Calculated properties

Crystal  System  Method  Remark  Distance from the attacked Si to the leaving O [Å]  Distance from the attacked Si to the molecule's F [Å]  Distance from the molecule's F to the transferred H [Å]  Distance from the leaving O to the transferred H [Å]
OSG network (SiCOH) of composition Si27C18O45H54 with 1.5 silicon atoms per CH3 group  reaction Si-O + HF → Si-F + H-O of one molecule with one Si-O bond, for a single Si–O bond of 1.63 Å chosen as representative, the attacked Si having 3 O and 1 C nearest neighbours and the leaving O having 2 Si subtending 148°, molecule adjacent prior to reaction  r2SCAN+rVV10  the glass is a bond-switching model  1.67  2.78  0.97  1.52
densified non-crystalline SiO2  reaction Si-O + HF → Si-F + H-O of one molecule with one Si-O bond, at one 1.64 Å bond picked for a low product, with the attacked Si bonded to 4 O, and the leaving O to 2 Si at an angle of 123° to the bond, with the molecule beside it, before it reacts  r2SCAN+rVV10  the glass is a bond-switching model  1.65  2.43  0.96  2.25